crystal, space group, system, functional, remark, result
CaNi2O5, Pmmn, "(100) surface, 3.6 Å film", r2SCAN+rVV10, -, electron affinity 4.75 eV
monoclinic Pb6STe4Se, "Cm, no. 8", -, DFT-PBEsol, -, formation energy -0.41 eV/atom
Zr5VRu4, P4/mmm, "(101) surface, 12.7 Å film", DFT-PBEsol, doubtful, surface energy 2.70 J/m2
orthorhombic Hf2Zr2Al3, "Cmmm, no. 65", "neutral missing Hf atom, 28-atom cell, chemical potentials of the pure elements", DFT-PBEsol, -, formation energy 2.37 eV
Mg3Hf3Zr, P63/m, -, N12, doubtful: it includes the strain energy of another functional's geometry, formation energy 0.10 eV/atom
tetragonal SrCrF4, "I4/mcm, no. 140", "neutral Cr-on-Sr antisite, 24-atom supercell", PBEsol+DMFT, -, largest lasting moment of a d shell in the paramagnet 3.955 μB; largest instantaneous moment of a d shell 3.973 μB
trigonal Ca6SO2Cl6, "P-31m, no. 162", -, PBEsol+D3, -, hole mass (harmonic mean over directions) 1.030 m_e; shear modulus (Hill average) 18.95 GPa; Young's modulus (Hill average) 48.47 GPa; highest zone-centre vibration of the computed cell 352.5 cm⁻¹; energy of mixing from Ca2SCl2 and Ca2OCl2 in the P-3m1 structure 37.37 meV/atom; Poisson's ratio (Hill average) 0.279
tetragonal HfWAg, "P4/nmm, no. 129", -, DFT-HSE06, -, computed band gap 0.00 eV
triclinic Pt4Pd5Ge4, "P-1, no. 2", -, DFT-r2SCAN, -, lattice constant a 3.948 Å; lattice constant b 7.365 Å; lattice constant c 7.365 Å
tetragonal MgTaRh2, "P4/mmm, no. 123", -, MACE-MPA-0 (machine-learned potential), -, lowest optical phonon at the zone centre (negative if imaginary) 76.01 cm⁻¹
monoclinic PbCd3SeS3, "Cm, no. 8", -, DFT-PBEsol, -, shear modulus (Hill average) 12.67 GPa; Young's modulus (Hill average) 34.27 GPa; highest zone-centre vibration of the computed cell 306.6 cm⁻¹; energy of mixing from PbCd3S4 and PbCd3Se4 in the Cm structure -0.824 meV/atom; Poisson's ratio (Hill average) 0.352; longitudinal speed of sound in a polycrystal 3.115 km/s
trigonal Sr2NiCu3Si2 (11-20) surface, "P3m1, no. 156", 8.1 Å slab, DFT-HSE06, -, density of states within about 0.2 eV of the Fermi level 0.304 states/eV per atom
Cd3ZnTe4, Pmc21, -, vdW-DF3-opt1, -, computed widest gap near the Fermi level 0.614 eV; computed gap between filled and empty levels 0.614 eV
Ta3Ge2, P4/mbm, "neutral Ta vacancy (6-fold site), 30-atom cell, Ge-rich", DFT-HSE06, doubtful: it includes the strain energy of another functional's geometry, formation energy 0.14 eV
monoclinic Bi2Sb2Ga2Te9, "C2/m, no. 12", "free-standing 2D crystal, 2 ML", rVV10, doubtful, work function 5.04 eV
rhombohedral Sc8Ge3BiTe4, "R-3m, no. 166", -, DFT-r2SCAN, -, density of states within about 0.4 eV of the Fermi level 0.251 states/eV per atom